Crystal & Space group & Case & Method & Surface formation energy [J m-2] & experiment \\
\hline
tetragonal Ba$_6$Hf$_5$S$_{16}$ & I4/mmm, tetragonal & (100) surface, top layer Ba$_6$Hf$_5$S$_{16}$, then Ba$_6$Hf$_5$S$_{16}$ & r2SCAN+rVV10 & 0.7 & - \\
C14H18O12S2Zn & P-1 & (021) surface, ending in O over 3 H & r2SCAN+rVV10 & 0.2 & - \\
Mg3PtO2(BO3)2 & C2/m & (100) surface, ending in O over Mg, O and B & DFT-r2SCAN & 0.7 & - \\
orthorhombic ScMn$_2$ & Cmcm, orthorhombic & (110) surface, top layer Sc$_2$Mn, then 2 Mn & DFT-r2SCAN & 1.6 & - \\
monoclinic Mg$_6$Se$_5$S & C2/m, monoclinic & (131) surface, top layer Mg$_6$Se$_5$S, then Mg$_6$Se$_5$S & DFT-r2SCAN & 0.4 & - \\
C15 HfW$_2$ & Fd-3m, cubic & (110) surface, top layer half a plane of W, then HfW & DFT-r2SCAN & 3.3 & - \\
Ba2Ca2Ni3C5 & C2/m & (20-1) surface, ending in half a plane of NiC over Ba & DFT-r2SCAN & 1.1 & - \\
cubic Cs$_2$KMoF$_6$ & Fm-3m, cubic & (100) surface, top layer half a plane of Cs, then F & r2SCAN+U & 0.4 & - \\
trigonal Ba$_3$OS$_2$ & P-3m1, trigonal & (10-13) surface, top layer half a plane of O, then Ba & r2SCAN+rVV10 & 0.5 & - \\
(11-20)-oriented benitoite-type BaSnSi3O9 surface & - & outermost layer a half-occupied layer of Si2O4, subsurface O & DFT-r2SCAN & 1.6 & - \\
monoclinic Al$_2$Si$_2$O$_5$(OH)$_4$ & Cc, monoclinic & (010) surface, top layer SiO (out of AlSiO$_2$H), then O, O, H, AlOH (out of AlSiO$_2$H) and SiO$_2$ & r2SCAN+rVV10 & 1.2 & Al2Si2O5(OH)4 (kaolinite, P1): surface energy 0.25 J/m² (basal face, in dry atmosphere) \\
La2Ni3Ru & R-3m & (10-11) surface, ending in half a plane of Ni over La & DFT-r2SCAN & 1.2 & - \\
rock-salt CaSe & Fm-3m, cubic & (210) surface, top layer CaSe, then CaSe & r2SCAN+rVV10 & 0.8 & - \\
monoclinic KC$_6$HO$_4$Cl$_2$·2H$_2$O & P2$_1$/c, monoclinic & (011) surface, top layer H (out of CHO), then O (out of CHO), H$_2$Cl (out of C$_2$H$_2$OCl), H, half a plane of O, C$_2$O (out of C$_2$H$_2$OCl), HO, CH (out of CHO), C, 2 O, HO, C$_2$HCl, CO (out of CHO) and KO & r2SCAN+rVV10 & 0.3 & - \\
hexagonal Nb$_3$AsTe$_3$ & P6$_3$/m, hexagonal & (10-10) surface, top layer Te, then Nb & DFT-r2SCAN & 0.7 & - \\
orthorhombic ScTeSe & Cmcm, orthorhombic & (001) surface, top layer ScTeSe, then ScTeSe & r2SCAN+rVV10 & 0.4 & - \\
triclinic CuIrF$_6$ & P-1, triclinic & (10-1) surface, top layer half a plane of F, then 2 F, CuIr, 2 F, 2 F, 2 F, CuIr, 2 F, 2 F, 2 F, CuIr, 2 F and 2 F & DFT-r2SCAN & 0.3 & - \\
rhombohedral KAsF$_6$ & R-3, rhombohedral & (14-50) surface, top layer F, then F, F and KAs & DFT-r2SCAN & 0.1 & - \\
orthorhombic Y$_2$ZrS$_5$ & Pnma, orthorhombic & (001) surface, top layer S, then 3 S & DFT-r2SCAN & 0.6 & - \\
L21 YPd$_2$Sn & - & (110) surface, top layer YPd$_2$Sn, then YPd$_2$Sn & DFT-r2SCAN & 1.1 & - \\
trigonal BaMgNiF$_6$ & P-31c, trigonal & (10-10) surface, top layer Ni (out of MgNi), then half a plane of F, half a plane of F, Mg (out of MgNi) and Ba$_2$F$_4$ & r2SCAN+U & 0.7 & - \\
wurtzite BN & - & (21-30) surface, top layer BN, then BN & DFT-r2SCAN & 2.4 & - \\
wurtzite-stannite Ag$_2$HgSnSe$_4$ & - & (110) surface, top layer HgSe, then AgSe & r2SCAN+rVV10 & 0.3 & - \\
triclinic NaLuP$_2$S$_6$ & P-1, triclinic & (011) surface, top layer S, then Na & DFT-r2SCAN & 0.1 & - \\